Simulation summary

At the vdW-DF3-opt2 level, Th2PI2 (space group P-3m1) shows an energy barrier for interlayer sliding of 1.41 meV Å⁻² and a sliding barrier ΔE$_{slide}$ (larger value if there are two inequivalent gaps) of 1.41 meV Å⁻².
At the an optimally tuned hybrid (PBE-based, with a spin-orbit correction) level, Ag$_2$BiO$_3$ (space group #34) shows a computed E$_g$^dir − E$_g$ (optimally tuned hybrid) of 0.01 eV.
According to r²SCAN, Th2C (space group Fd-3m) (remark: the magnetic order is undecided) has a net magnetization of 0.19 μ_B/atom.
At the r²SCAN level, FeSi-type PdGa shows a rigidity modulus of 56 GPa and an elastic modulus (E) of 150 GPa.
At the a hydrogen-like model (on r²SCAN's band mass) level, As$_{Si}$ in 4H-carborundum (remark: a hydrogen-like estimate) shows a deepest defect transition level measured from the nearer of the VBM and CBM (HSE06) of 0.05 eV and a HSE06 arsenic donor ionization energy of 0.05 eV.
At the the study of a defect (r²SCAN+rVV10, against HSE06's band edges) level, H$_{i}$ in Sb$_4$Se$_3$S$_3$ (space group #26) shows a defect formation energy E$_f$ (E$_F$ at midgap, most favorable chemical potentials) of 0.76 eV.
At the r²SCAN+U+rVV10 level, a (001) slab of scheelite-type europium(II) molybdate shows a surface formation energy of 0.75 J/m^2.
According to r²SCAN, Rb$_2$ZnTe$_2$ (space group #72) has a ρ$_{calc}$ of 4.17 g/cm³, an energy relative to the most stable decomposition products of -50 meV atom⁻¹ and an atomization energy per atom of 2.56 eV atom⁻¹.
According to RPBE, a (211) slab of dicobalt boride (space group #140) has a DFT (RPBE) adsorption energy for H* of -0.46 eV, a DFT (RPBE) adsorption energy for S* of -1.865 eV and a DFT-RPBE ΔΔE_ads(H − S) of 1.41 eV.
At the HSE06 level, CuInTe2 (space group I-42d) shows a computed direct gap E$_g$^dir of 1.02 eV. Measurements on CuInTe2 (I-42d) find a band gap of 0.95 eV (chalcopyrite, 298 K).
At the r²SCAN level, BaW2TeO9 (space group P21) shows an electron polaron level below the CBM of 1.51 eV and a stabilization energy due to electron self-trapping of 0.67 eV.
According to band alignment (HSE06, as a correction to r²SCAN+U), a (2-12) slab of NiAsO$_3$ (space group #1) (remark: from the mean of two faces 1.0 eV apart) has a HSE06 conduction band offset relative to GaAs of 0.55 eV, a HSE06 valence band offset (hole barrier) from GaAs of 2.26 eV and a HSE06 limiting barrier height from GaAs at the most stable surface of 0.55 eV.
At the HSE06 level, FeMoO4 (space group P-1) shows a computed E$_g$ of 1.89 eV.
At the r²SCAN level, K$_2$CrO$_3$ (space group #15) shows a heat of formation of -2.06 eV atom⁻¹.
At the r²SCAN level, the (211) surface of HfZr5Si4 (space group P4/m) (remark: on (211), with the saddle 1.17 eV below the gas) shows a dissociative adsorption barrier of gas-phase H$_2$O (r2SCAN) of 0.00 eV.
At the r²SCAN level, H$_{i}$ in Al$_7$C$_3$N$_3$ (space group #186) shows an E$_b$ of one added H atom of 0.22 eV, an excess volume of the cell with one added H atom over the pristine cell of 1.1 Å³ and a change in total cell magnetisation on addition of one hydrogen atom of 0.00 Bohr magnetons.
According to r²SCAN, a (110) slab of AgCuHgGeTe$_4$ (space group #82) has a surface formation energy of 0.35 J/m^2.
According to a search for surface states (r²SCAN+rVV10), BaCu2S2 (space group I4/mmm) (face: (1 0 3), atoms: as cut) has a computed energy range of the band gap covered by surface states of 0.25 eV, a computed energy by which filled surface states extend into the bandgap of 0.25 eV and a computed in-gap extent of unoccupied surface states below the bulk CBM of 0.00 eV.
According to HSE06, MgHg$_3$S$_4$ (space group #121) has a computed direct gap E$_g$^dir of 1.37 eV and a computed SOC-corrected band gap of 1.36 eV.
At the r²SCAN level, A15 W$_3$Si shows a heat of formation of -0.05 eV atom⁻¹.
According to RPBE, a (10-11) slab of Ba$_3$Au$_2$ (space group #148) (remark: relaxed again to a volume 8% larger than its try's) has a DFT (RPBE) adsorption energy for H* of -0.45 eV, a NH$_2$ adsorption energy using the revised PBE functional of Hammer, Hansen and Nørskov of -0.81 eV and a RPBE adsorption energy of H relative to that of NH$_2$ of 0.36 eV.
According to r²SCAN, HfNb$_5$C$_4$ (space group #12) has a rigidity modulus of 116 GPa and an elastic modulus (E) of 298 GPa.
At the HSE06 level, AgZn$_2$InTe$_4$ (space group #121) shows a computed direct gap E$_g$^dir of 1.53 eV.
According to r²SCAN, Pr$_2$Mn$_3$Cu$_9$As$_7$ (space group #174) (remark: 4f moments left out; the magnetic order is undecided) has a max. atomic moment of 4.12 Bohr magnetons, a saturation magnetization of 0.17 T, a magnitude of the spin polarisation of the Fermi-level density of states of 7 % and an energy gain of the FM state over the most stable alternative spin configuration of -108 meV per magnetic atom.
At the r²SCANh level, NaAg$_{15}$Ga$_{16}$Te$_8$S$_{24}$ (space group #1) shows a net magnetization of 0.00 μ_B/atom.
At the r²SCANh level, LiAg7Ge4Se4S8 (space group P1) shows a net magnetization of 0.00 μ_B/atom.
At the r²SCAN level, a (001) slab of YFe$_2$Si$_2$ (space group #139) shows a work function of 2.49 eV.
At the r²SCAN level, Ti$_5$Hg$_3$ (space group #123) shows a volume per atom of 18.2 Å³ per atom.
At the the study of doping limits (r²SCAN+rVV10, against HSE06's band edges) level, Cd$_5$Te$_4$Se (space group #82) shows a p-type dopability limit above the valence band edge of -0.17 eV, an E$_C$ − E$_F$ at the n-type doping limit of -0.40 eV and a minimum of the electron and hole doping limits of -0.40 eV.
At the r²SCAN+rVV10 level, Cd4BeS5 (space group I-4) shows a volume per atom of 22.4 Å³ per atom.
At the r²SCAN+U level, Co$_8$GaB$_{15}$O$_{32}$ (space group #1) shows a computed SOC-corrected band gap of 3.18 eV.
At the r²SCAN level, Y$_2$Rh$_2$Si (space group #15) shows a net magnetization of 0.00 μ_B/atom.